Calculated properties

In2TeSe (No. 46); N12; highest Gamma-point phonon wavenumber of the calculated cell: 211.6 1/cm
MgAs3P (No. 7); HSE06 hybrid DFT; highest Gamma-point phonon wavenumber of the calculated cell: 394.6 1/cm; energy of mixing ΔE_mix (reference states: MgP4 and MgAs4, both in space group P21/c): 21.24 meV atom⁻¹
CrFeF6 (chromium iron fluoride) (No. 148); HSE06 hybrid DFT (remark: not the ground state); highest Gamma-point phonon wavenumber of the calculated cell: 667.4 1/cm; largest atomic spin magnetic moment: 4.293 μB; energy of mixing ΔE_mix (reference states: CrF3 and FeF3, both in space group R-3c): -9.727 meV atom⁻¹
Ag6SbAsO8 (No. 195); MACE-MPA-0 (machine-learned potential); highest Gamma-point phonon wavenumber of the calculated cell: 686.7 1/cm
FrPdO2 (francium palladium oxide) (No. 63); PET-MAD-S 1.6 (machine-learned potential); highest Gamma-point phonon wavenumber of the calculated cell: 593.5 1/cm
Pt-Ga compound Pt5Ga (No. 2); PET-OMat-S (machine-learned potential); highest Gamma-point phonon wavenumber of the calculated cell: 179.0 1/cm
Hg3ZnSe2STe (No. 6); r2SCAN meta-GGA; highest Gamma-point phonon wavenumber of the calculated cell: 280.3 1/cm; energy of mixing ΔE_mix (reference states: Hg4Se2STe and Zn4Se2STe, both in space group Pm): 7.617 meV atom⁻¹
Fe2AlV (Cmmm); r2SCAN meta-GGA; highest Gamma-point phonon wavenumber of the calculated cell: 430.8 1/cm
CsKPtC2 (cesium potassium platinum carbide) (No. 156); HSE12+SOC; highest Gamma-point phonon wavenumber of the calculated cell: 1912 1/cm
PbCu2O2 (lead copper oxide) (No. 141); HSE06 hybrid DFT; highest Gamma-point phonon wavenumber of the calculated cell: 600.1 1/cm
Ir-Cu-Mg compound Ir2CuMg (No. 35); PET-OMAD-S (machine-learned potential); highest Gamma-point phonon wavenumber of the calculated cell: 341.7 1/cm
Nb2AgCl12 (niobium silver chloride) (No. 2); r2SCAN+D3(BJ); highest Gamma-point phonon wavenumber of the calculated cell: 411.3 1/cm
NaCaAs (sodium calcium arsenide) (No. 216); DFT (PBEsol); highest Gamma-point phonon wavenumber of the calculated cell: 240.5 1/cm
AlIn3Sb2Te6 (No. 12); DFT (PBEsol); highest Gamma-point phonon wavenumber of the calculated cell: 194.3 1/cm; energy of mixing ΔE_mix (reference states: InSbTe2 and InAlTe2, both in space group R-3m): 9.791 meV atom⁻¹
ZnAsP (No. 5); DFT (PBEsol); highest Gamma-point phonon wavenumber of the calculated cell: 379.4 1/cm
Mg5CdTe6 (magnesium cadmium telluride) (No. 157); r2SCAN meta-GGA; highest Gamma-point phonon wavenumber of the calculated cell: 261.6 1/cm